Calculated properties

Q: What does DFT-r2SCAN give for orthorhombic KNaP$_2$Pt (Cmcm)?
A: The bulk modulus K is 33 GPa.

Task: estimate the DFT-r2SCAN result for rhombohedral Y$_3$CmZr$_4$O$_{14}$ (R$\bar{3}$m).
Answer: electron band mass 0.74 m0